Computed values

According to r²SCAN+rVV10, the reaction O-H* + SiH3Me → O-SiH2Me* + H2 (first ligand exchange) on (101)-oriented alpha-cristobalite SiO2 with a silanol number of 4.9 OH/nm2 (all single silanols) (in-plane supercell area of 1.63 nm²) has a length of the new silicon–oxygen bond in the reaction product of 1.64 angstrom.